Simulation summary

Task: estimate the DFT-r2SCAN result for Ca2Pt4CuSb3 (calcium platinum copper antimonide) (P-4m2).
Answer: absorption of a small sphere in water (400 to 700 nm) 21 μm²/μm³ and absorption of a small sphere in water (700 to 1350 nm) 8.2 μm²/μm³

Task: estimate the DFT-r2SCAN result for the Zr-Zn compound ZrZn5 (Cmmm).
Answer: absorption of a small sphere in water (400 to 700 nm) 14 μm²/μm³ and absorption of a small sphere in water (700 to 1350 nm) 6.0 μm²/μm³

Q: What does DFT-r2SCAN give for Dy5Ge3C (P6_3/mcm)?
A: The absorption of a small sphere in water (400 to 700 nm) is 15 μm²/μm³ and the absorption of a small sphere in water (700 to 1350 nm) is 6.4 μm²/μm³.

Task: estimate the DFT-r2SCAN result for the Gd-Pd-Tl compound GdPdTl (P-62m).
Answer: absorption of a small sphere in water (400 to 700 nm) 16 μm²/μm³ and absorption of a small sphere in water (700 to 1350 nm) 5.5 μm²/μm³

Task: estimate the DFT-r2SCAN result for the Sc-Rh-Al compound ScRhAl (P-62m).
Answer: absorption of a small sphere in water (400 to 700 nm) 15 μm²/μm³ and absorption of a small sphere in water (700 to 1350 nm) 5.5 μm²/μm³

Task: estimate the DFT-r2SCAN result for Sc5In2Si2 (scandium indium silicide) (Cmce).
Answer: absorption of a small sphere in water (400 to 700 nm) 19 μm²/μm³ and absorption of a small sphere in water (700 to 1350 nm) 6.1 μm²/μm³

Task: estimate the DFT-r2SCAN result for La2Ni4PdAs3 (lanthanum nickel palladium arsenide) (P-4m2).
Answer: absorption of a small sphere in water (400 to 700 nm) 18 μm²/μm³ and absorption of a small sphere in water (700 to 1350 nm) 5.8 μm²/μm³

Task: estimate the DFT-r2SCAN result for La2Sc2O5 (Imma).
Answer: absorption of a small sphere in water (400 to 700 nm) 8.0 μm²/μm³ and absorption of a small sphere in water (700 to 1350 nm) 6.7 μm²/μm³

Task: estimate the DFT-r2SCAN result for KCaReH9 (potassium calcium rhenium hydride) (Pnma).
Answer: absorption of a small sphere in water (400 to 700 nm) 16 μm²/μm³ and absorption of a small sphere in water (700 to 1350 nm) 7.3 μm²/μm³

Q: What does DFT-r2SCAN give for the Zr-Ni-Ga compound ZrNi3Ga2 (P6_3/mmc)?
A: The absorption of a small sphere in water (400 to 700 nm) is 15 μm²/μm³ and the absorption of a small sphere in water (700 to 1350 nm) is 6.8 μm²/μm³.

Q: What does DFT-r2SCAN give for the Sc-Ir-Sn compound Sc6Ir5Sn (Immm)?
A: The absorption of a small sphere in water (400 to 700 nm) is 21 μm²/μm³ and the absorption of a small sphere in water (700 to 1350 nm) is 4.7 μm²/μm³.

Q: What does DFT-r2SCAN give for Mn2Si (P-62m)?
A: The absorption of a small sphere in water (400 to 700 nm) is 15 μm²/μm³ and the absorption of a small sphere in water (700 to 1350 nm) is 4.6 μm²/μm³.

Task: estimate the r2SCAN+rVV10 result for Sr2SbAs2 (P4/mbm).
Answer: absorption of a small sphere in water (400 to 700 nm) 16 μm²/μm³ and absorption of a small sphere in water (700 to 1350 nm) 11 μm²/μm³

Q: What does DFT-r2SCAN give for the V-Fe-Ir-Ga compound VFeIrGa (F-43m)?
A: The absorption of a small sphere in water (400 to 700 nm) is 11 μm²/μm³ and the absorption of a small sphere in water (700 to 1350 nm) is 3.7 μm²/μm³.

Q: What does DFT-r2SCAN give for Ni3Cu2Zn2 (C2/m)?
A: The absorption of a small sphere in water (400 to 700 nm) is 19 μm²/μm³ and the absorption of a small sphere in water (700 to 1350 nm) is 4.7 μm²/μm³.

Task: estimate the DFT-r2SCAN result for the Ni-Pt-Cu-In compound NiPtCuIn (F-43m).
Answer: absorption of a small sphere in water (400 to 700 nm) 23 μm²/μm³ and absorption of a small sphere in water (700 to 1350 nm) 6.6 μm²/μm³